At the DFT-PBEsol level, Sc₃In₂N₅ (space group R3̄m) (-0.8% (0001) biaxial strain) shows a strain along the (0001) plane normal of 0.416 %.

According to DFT-PBE, YTiZr₂ (space group P3m1) (-1.5% (0001) biaxial strain) has a strain along the (0001) plane normal of 1.170 %.

According to DFT-PBEsol, alpha-quartz SiO2 (space group P3121) (-2% biaxial strain in the (0001) plane) has a strain along the (0001) plane normal of 0.378 %.

At the PBE+D3(BJ) level, Al₄Te₂SeS (space group P3m1) (-1.5% (0001) biaxial strain) shows a strain along the (0001) plane normal of 0.819 %.

At the PBE+D3(BJ) level, WMo₂ReS₈ (space group P3m1) (-0.5% (0001) biaxial strain) shows a strain along the (0001) plane normal of 0.261 %.

According to DFT-PBEsol, Al₃GaO₆ (space group R3̄) (+2% (0001) biaxial strain) has a strain along the (0001) plane normal of -1.117 %.

According to DFT-PBEsol, GeSi₂C₂ (space group R3m) (+1.6% (0001) biaxial strain) has a strain along the (0001) plane normal of -0.752 %.

According to DFT-PBEsol, YSc₂Al₂N₅ (space group R3m) (-3% (0001) biaxial strain) has a strain along the (0001) plane normal of 1.213 %.